DFT results

Crystal & Symmetry & System & Method & Substitution energy [eV] \\
\hline
TiFe4Zn & F-43m & Mg substituting for Zn, 1 in 4 & PET-OMat-S (machine-learned potential) & 0.1 \\